Computed values

Calculations on F on O's site next to a vacancy of Si in α-quartz SiO2 [P3221] (charge +1, C1 symmetry, atom: the defect's F, with 1 Si as neighbours) with r²SCAN (remark: further local modes may be missing) yield a single-atom (Einstein) wavenumber (stiffest axis, with all other atoms held) of 732 cm-1, a single-atom (Einstein) wavenumber (middle axis, with all other atoms held) of 243 cm-1 and a single-atom (Einstein) wavenumber (softest axis, with all other atoms held) of 219 cm-1.

Calculations on C on Si's site next to F on C's site in 4H-SiC [P63mc] (4H polytype, charge +3, Cs symmetry, atom: the defect's C, with 3 C as neighbours) with r²SCAN yield a single-atom (Einstein) wavenumber (stiffest axis, with all other atoms held) of 844 cm-1, a single-atom (Einstein) wavenumber (middle axis, with all other atoms held) of 833 cm-1 and a single-atom (Einstein) wavenumber (softest axis, with all other atoms held) of 710 cm-1.

With RPBE at r2SCAN's lattice, we obtain for a complex of an O substitutional on N and a P substitutional on Si (ON–PSi) in beta-trisilicon tetranitride (charge -2, C1 symmetry, atom: the defect's O, with 2 Si as neighbours) a single-atom (Einstein) wavenumber (stiffest axis, with all other atoms held) of 879 cm-1.

With r²SCAN, we obtain for a complex of substitutional Ge and an interstitial F atom (Ge_{Si}–F_{i}) in elemental silicon (charge +1, C1 but nearly Cs symmetry, atom: the defect's F, with 2 Si as neighbours) a single-atom (Einstein) wavenumber (stiffest axis, with all other atoms held) of 553 cm-1, a single-atom (Einstein) wavenumber (middle axis, with all other atoms held) of 115 cm-1 and a single-atom (Einstein) wavenumber (softest axis, with all other atoms held) of 104 cm-1.

With r²SCAN, we obtain for a complex of a C substitutional on O and a C substitutional on O (CO–CO) in m-hafnium dioxide (charge +2, at a 3-fold site of O, C1 symmetry, atom: one of the defect's two C, with 1 C and 3 Hf as neighbours) a single-atom (Einstein) wavenumber (stiffest axis, with all other atoms held) of 1368 cm-1, a single-atom (Einstein) wavenumber (middle axis, with all other atoms held) of 487 cm-1 and a single-atom (Einstein) wavenumber (softest axis, with all other atoms held) of 350 cm-1.

Calculations on a complex of an O vacancy and an interstitial H atom (V_{O}–H_{i}) in sapphire (aluminium oxide) (charge +1, C2 symmetry, atom: the defect's H, with 4 Al as neighbours) with r²SCAN (remark: the H fills the vacancy) yield a single-atom (Einstein) wavenumber (stiffest axis, with all other atoms held) of 1237 cm-1, a single-atom (Einstein) wavenumber (middle axis, with all other atoms held) of 1107 cm-1 and a single-atom (Einstein) wavenumber (softest axis, with all other atoms held) of 957 cm-1.